With ωB97M-V/SMD//B3LYP-D4 with no outer waters, we obtain for the dication [Sc(C2H7O7P2)(H2O)6]²⁺ in water (square antiprismatic, singlet, ligand bound by 2 phosphoryl O, protonated at alcohol O and phosphoryl O ×3; ligand, in any protonation state: 1-hydroxyethane-1,1-diphosphonate) a HOMO energy of -10.516 eV, a LUMO energy (may be a diffuse state) of 0.357 eV, a continuum solvation energy of -858.2 kJ/mol and a dipole moment (about the center of mass) of 20.28 D.
With r²SCAN+rVV10, we obtain for WSe2 [P63/mmc] (2H polytype, in shear on (10-10) along [-12-10], other stresses relaxed) a strain energy (at 21% shear strain) of 180.9 meV/atom and a strain energy (at 24.5% shear strain) of 226.7 meV/atom.
With r²SCAN molecular dynamics, we obtain for one impact of a neutral 35 eV Ar atom on Cl-dosed clean Cu(111), 9.1 Cl atoms/nm² (incident along the surface normal, impact point 0.1 Å from the centre of the widest gap among the topmost atoms, path 0.09 Å from Cu at 0.5 Å below the top and 1.39 Å from Cu at 2.5 Å below the top, substrate at 0 K, depths relative to the highest host atom, positive downward) (remark: one trajectory, not a mean) a depth of the projectile (at 38.1 fs) of -1.01 Å, a depth of the projectile (at 54.5 fs) of -1.68 Å, a depth of the projectile (at 69.4 fs) of -2.32 Å, a depth of the projectile (at 84.1 fs) of -2.97 Å, a depth of the projectile (at 98.6 fs) of -3.62 Å and a depth of the projectile (at 113.1 fs) of -4.27 Å.
With r²SCAN+rVV10, we obtain for the reaction S(g) → S(surface) on clean Nb(110) surface after uptake of 6.5 S atoms/nm² (simulation cell with a 0.92 nm² cross-section parallel to the surface) (remark: this method missed its lab check) a mean reaction energy (from zero up to this coverage) of -6.54 eV.
Calculations on polar orthorhombic (Pca21) HfO2 with La on 6.25% of the cation sites and Nb on 6.25% of the cation sites ((001) film at 0% biaxial strain, one quasi-random Hf28La2Nb2O64 cell, lowest unconstrained path found for polarization reversal in 32 formula units) with HSE06 on r²SCAN+rVV10 geometries (remark: not checked against measurements) yield a switching barrier of 44.4 meV per formula unit.
With PBE0-D3(BJ)//ωB97X-D3(BJ), we obtain for the homogeneous gas reaction in which TiF4 and Ga(CH3)3 swap ligands to yield Ti(CH3)F3 and Ga(CH3)2F (remark: not checked against measurements; DFT didn't confirm the whole path) a transition-state enthalpy at 298 K (relative to the separated reactants, singlet path, step 1 of 2) of 2.2 kJ/mol.
With ωB97M-V//r²SCAN+rVV10, we obtain for the ligand transfer F* + HBr → Br* + HF, which hands Br to a top Hf atom (originally bonded to 5 F and 3 O) on fluorine-terminated m-HfO2(-111) with a F surface density of 18.3 nm⁻² (simulation cell with a 1.31 nm² cross-section parallel to the surface) (remark: r2SCAN+rVV10 missed its lab check on barriers; a higher saddle may lie on the way; a lower path may exist; a surface atom is also pulled from its site; other bonds change too; the saddle covers only part of the step; the starting site has a lower form; the surface is metastable, as it has a lower form) a reverse barrier (from the adsorbed products) of 0.56 eV.
Calculations on vacancy-assisted Y migration in Re [P63/mmc, hexagonal] (Re-site substitutional–vacancy pair, vacancy also on the Re site) with PBEsol on r²SCAN geometries (remark: the same calculation in r2SCAN missed its lab check on differences between solutes; may not be converged with the cell's size) yield an activation energy of diffusion with equilibrium vacancies of 4.32 eV and an activation energy of diffusion at a fixed vacancy concentration of 0.82 eV.
With DFT-r2SCAN, we obtain for a Zn atom (neighbours O at 1.92, 1.97 and 2.01 Å; H at 1.63 Å; nearest metal Zn at 2.93 Å; 1.63 Å from the defect) at an O vacancy holding one H (charge -1; as H on metal; the missing O was bonded to 4 Zn; nearest metals Zn at 1.9 Å, Zn at 2.0 Å, Zn at 2.1 Å, Zn at 2.2 Å and Zn at 3.4 Å) in amorphous Ga-Zn-O with Ga:Zn = 1:5 (remark: not checked against measurements; a learned potential made the glass; it may ionize in a larger cell; metals trap two of the electrons, and in HSE06 such forms are almost never as stable as charge +1; without the cell's charged background, about 0.2 eV higher per unit of positive charge; with the core hole its sign may differ) an initial-state Zn 1s binding-energy shift (relative to its element's mean in the defect-free film) of 0.12 eV and an initial-state Zn 1s binding-energy shift (relative to the same atom without the defect) of 0.42 eV.
With r²SCAN+rVV10//rev-vdW-DF2, we obtain for surface-bound CO on the mixed Al/Ru-terminated (110) plane of RuAl (1.01 nm² of surface per periodic cell) (remark: not checked against measurements; the slab's lower magnetic state isn't used) a mean adsorption energy per adsorbate (negative if bound) (11.8 per nm²) of -1.96 eV and a mean adsorption energy per adsorbate (negative if bound) (12.8 per nm²) of -1.81 eV.
With ωB97M-V//ωB97X-D3(BJ), we obtain for the reaction of SiHCl(OH)2 with H2O to form SiH(OH)3 and HCl in the gas phase (remark: this method missed its lab check on activation energies) an activation enthalpy at 298 K (from separated reactants, singlet path) of 54.0 kJ/mol.
With HISS, we obtain for a near-interface Ga dangling bond with three N back-bonds at HfO2/GaN(0001) (0.7 Å into the GaN from interface 1, the Ga face, (0001), of GaN against HfO2, total charge 0, reaction: Ga• + NH3 → Ga-NH2 + H) (remark: one path at one site in one model; the released atom ends up bonded, not free; an end point may not be fully relaxed; may include a change elsewhere in the stack; the products have a lower arrangement; the end differs between HSE06 and r2SCAN; not checked against measurements) an energy of the final state relative to the neutral dangling bond alone and NH3 in the gas of -0.11 eV.
With DFT-r2SCAN, we obtain for an O atom (bonded to 1 In and 3 Zn; 3.71 Å from the defect) at interstitial H (charge -1; as a hydroxyl; nearest metals Zn at 2.3 Å, Zn at 2.5 Å, Zn at 2.7 Å, In at 2.7 Å and In at 2.7 Å) in amorphous In-Zn-O with In:Zn = 1:3 (remark: not checked against measurements; a learned potential made the glass; it may ionize in a larger cell; metals trap two of the electrons, and in HSE06 such forms are almost never as stable as charge +1; without the cell's charged background, about 0.2 eV higher per unit of positive charge; with the core hole its sign may differ) an initial-state O 1s binding-energy shift (relative to its element's mean in the defect-free film) of -0.06 eV and an initial-state O 1s binding-energy shift (relative to the same atom without the defect) of -0.10 eV.
Calculations on a Ni substitutional on Hf (Ni(Hf)) in hafnon (HfSiO4) (charge -1, spin 3/2, about Cs symmetry, nucleus: Si with 4 O at 1.62 Å, 2.82 Å from the atom with the most spin) with DD-PBE0 on HSE06 geometries yield a net spin on the atom (in its Voronoi cell) of -0.001 electrons.
Calculations on the reaction H2O* + O* → 2 OH* on Si-terminated NbSi2(10-12) precovered with 13.7 O per nm² (1.53 nm² of surface per periodic cell) with RPBE//rev-vdW-DF2 (remark: the layer has a lower arrangement that the search missed; the surface itself rearranges; the layer rearranges into a higher form than its reference, and a lower one may exist; may include a further rebuilding of the surface; the barrier may be too low, as DFT didn't follow the whole path) yield an energy of the transition state less that on the clean surface, both relative to the gas of -0.42 eV.
Calculations on an ordered monolayer of the amine C4H11N (R-NH2 → RNH2*, R = butyl) on bare ZnO(10-10) in the wurtzite structure (surface density 3.98 molecules per nm², 2 in each cell) with rev-vdW-DF2 (remark: this kind of calculation missed its lab check; such tilts were far too large) yield a mean tilt of the tails from the surface normal of 56 degrees.
With r²SCAN+rVV10, we obtain for a supported Fe_6 cluster on a single layer of WS2 (putative global minimum, unreacted with the surface) (remark: this method missed its lab check; rests on an intact structure that is metastable against reacting with the surface) an energy to split into adsorbed clusters of 4 and 2 atoms of 3.11 eV and an energy to split into adsorbed clusters of 3 and 3 atoms of 3.59 eV.
Calculations on an unsupported slab model of β-Ga2O3(010) built from 10 cation layers of the C2/m crystal (indexing cell: 12.2 × 3.0 × 5.8 Å, surface substitution: O → 2 Cl, count on each face: 2 per 69 Å² cell) with r²SCAN+rVV10 (remark: not checked against measurements) yield a surface energy (mean of both faces, relative to the crystal and free HCl and H2O at 0 K) of 0.81 J/m2, an energy relative to the bulk β (C2/m) phase and free HCl and H2O at 0 K of 174.5 meV per cation, an energy change from the bare film (per O replaced by 2 Cl, taking up HCl and giving off H2O, negative if favorable) of -2.098 eV and a magnitude of the difference between its faces' vacuum levels of 0.00 eV.
Calculations on Be solute in vanadium nitride V2N [P-31m, trigonal] (rich limits from the elemental reference phases or the onset of spontaneous vacancy formation, neglecting secondary compound phases) with RPBE on r²SCAN geometries (remark: not checked against measurements) yield an equilibrium activation energy of diffusion as an interstitial, from its most stable site (V-rich) of 2.82 eV and an equilibrium activation energy of diffusion as an interstitial, from its most stable site (N-rich) of 3.80 eV.
Calculations on the transition state of the gas-phase ligand exchange Rh(acac)(cod) + Al(CH3)2Cl → Rh(cod)Cl + Al(acac)(CH3)2 (singlet path, step 2 of 2; acac: acetylacetonate, cod: 1,5-cyclooctadiene) with ωB97X-D3(BJ) yield a Rh-O distance (bond that the reaction breaks) of 2.09 Å, a Rh-O Mayer bond order (bond that the reaction breaks) of 0.24, a Al-Cl distance (bond that the reaction breaks) of 2.38 Å, a Al-Cl Mayer bond order (bond that the reaction breaks) of 0.48, a Rh-Cl distance (bond that the reaction forms) of 2.36 Å and a Rh-Cl Mayer bond order (bond that the reaction forms) of 0.63.
With RPBE//rev-vdW-DF2, we obtain for adsorbed Si2H6 on Mo(110) with preadsorbed F at 7.1 atoms/nm² (1.12 nm² of surface per periodic cell) (remark: the same calculation in rev-vdW-DF2 missed its lab check on clean surfaces; the layer rearranges into a higher form than its reference, and a lower one may exist; an adsorbate has partly split; an adsorbed state may be short-lived; it may split as it lands) an adsorption energy (negative if bound) of -2.17 eV.
Calculations on (111) cleavage with Cd replacing Rh atoms at the fracture plane in Rh [Fm-3m, cubic] (4.0 Cd atoms/nm² (1 per 4 primitive surface cells), charge-neutral supercell, cleaved between atomic layers 2.19 Å apart) with r²SCAN+rVV10 on r²SCAN geometries (remark: not checked against measurements; r2SCAN probably overstates the clean faces' magnetism) yield a change in the rigid work of separation per Cd atom (from the pure crystal's) of -0.85 eV, a peak traction (in rigid separation, estimated at r2SCAN's peak opening) of 32.8 GPa and a relative change in the peak traction (from the pure crystal's, estimated at r2SCAN's peak opening) of -11.6 %.
Calculations on an In atom (bonded to 6 O; 3.63 Å from the defect) at interstitial H (charge -1; as H on metal; nearest metals Ga at 1.6 Å, Ga at 2.3 Å, Ga at 2.4 Å, Ga at 2.8 Å and Ga at 3.0 Å) in amorphous In-Ga-O with In:Ga = 1:5 with DFT-r2SCAN (remark: such values missed their lab check, which had only other elements; a learned potential made the glass; usually not the lowest form at this charge; the sign means little, as η is near 1) yield a quadrupole coupling C_Q of ¹¹⁵In of 158 MHz and a field-gradient asymmetry η of 0.94.
With DFT-HSE06, we obtain for a missing oxygen atom with 2 added fluorine atoms near the Si(001)/Si4O5N2 interface (z = 0.6 Å into Si, with z = 0 at interface 2) (remark: one site in one model; one charge is only metastable; this method missed its lab check) a transition level above valence band of Si (+1/0) of -0.39 eV.